Simulation summary

## H$_{2}$O adsorbed on bare wurtzite-phase ZnO(10$\bar{1}$0), non-dissociative adsorption, θ = 0.75 nm⁻²
r2SCAN+rVV10 results
shortest bond from adsorbate O to surface Zn: 2.03 Å
shortest H···O hydrogen-bond distance in O-H···O, adsorbate as donor: 1.52 Å
largest change in O-H bond length on adsorption: 0.070 Å